Calculated properties

## InLu<sub>5</sub>N<sub>6</sub> in C2/m, constrained to the LaLu<sub>5</sub>N<sub>6</sub> lattice
hybrid DFT (HSE06) results
calculated minimum direct band gap: 2.595 eV

## In<sub>2</sub>Ga<sub>5</sub>P<sub>6</sub>Sb in R3m, +2.25% (0001) biaxial strain, out-of-plane dimension fixed
hybrid DFT (HSE06) results
calculated minimum direct band gap: 0.596 eV
strain energy: 12.10 meV per atom
avg. in-plane stress (+ = tension): 3.698 GPa

## MoSnS<sub>2</sub>Se<sub>2</sub> in R3m, at p = 3 GPa
HSE06+D3(BJ) results
remark: doubtful
calculated minimum direct band gap: 1.683 eV

## C<sub>4</sub>H<sub>4</sub>O<sub>2</sub> in P2<sub>1</sub>, at p = 2 GPa
DD-r²SCANH results
calculated minimum direct band gap: 6.763 eV

## chalcopyrite silver gallium disulfide
HSEsol results
calculated minimum direct band gap: 2.133 eV
measured: band gap 2.73 eV (chalcopyrite, 300 K)

## chalcopyrite copper aluminium disulphide
hybrid DFT (HSE06) results
calculated minimum direct band gap: 3.200 eV
harmonic average of the effective mass of holes over crystal directions: 0.789 m₀
measured: band gap 3.49 eV (chalcopyrite, 300 K, direct, electroreflectance), hole mass 1.1 m_e (single crystal, heavy holes, topmost valence band V1, from exciton translation mass 1.0-1.3, exciton reflectivity analysis)

## InGa<sub>2</sub>BAs<sub>4</sub> in P-4m2
WC results
remark: doubtful: the gap is so narrow that the bands may be crossed or inverted
calculated minimum direct band gap: 0.117 eV

## C4Cl6Ge2O4Ru in P21/c
r²SCAN+D3(BJ) results
calculated minimum direct band gap: 3.623 eV

## Na<sub>4</sub>TeO<sub>5</sub> in I4, (110) plane strained biaxially by +1%
TPSSh results
calculated minimum direct band gap: 3.196 eV

## Ag<sub>3</sub>Ga<sub>2</sub>InSeS<sub>5</sub> in P1
BEEF-vdW results
calculated minimum direct band gap: 0.886 eV

## MgPb<sub>4</sub>Zn<sub>2</sub>Te<sub>7</sub> in Imm2
hybrid DFT (HSE06) results
calculated minimum direct band gap: 1.298 eV

## rocksalt lead monotelluride in Fm-3m, [110]–[001] shear strain: +3.6%
HISS results
calculated minimum direct band gap: 1.228 eV
strain energy: 2.369 meV per atom
shearing stress (τ): 0.615 GPa
measured: unstrained PbTe (rocksalt, Fm-3m): smallest direct gap 0.32 eV (300 K, direct)